compound  symmetry  theory  remark  energy of mixing from BaSe and PbSe in the Fm-3m structure [meV/atom]
barium lead selenide BaPb3Se4  Pm-3m  HSE06  doubtful: it includes the strain energy of another functional's geometry  40.03
BaPbSe2  P4/mmm  HSE06  doubtful: it includes the strain energy of another functional's geometry  47.86